Within GGA-PBEsol, the (11-20) surface plane of CdAlSbS in R3m, rhombohedral (8.5 Å thick layer) is found to have a surface energy of 0.4 J/m2. The (110) surface plane of WPt4 in I4/m, tetragonal (4.4 Å thick layer) was studied in r²SCAN, where its surface energy equals 2.3 J/m2. The (101) surface plane of Hf5MnSb2 in I4/mcm, tetragonal (12.2 Å thick layer) was studied in r²SCAN (remark: doubtful: it includes the strain energy of another functional's geometry), where its surface energy equals 1.7 J/m2. Within HISS, the (11-20) surface plane of Hf3NbAl2C2 in P3m1, trigonal (8.0 Å thick layer) (remark: doubtful: it includes the strain energy of another functional's geometry) is found to have a surface energy of 2.6 J/m2.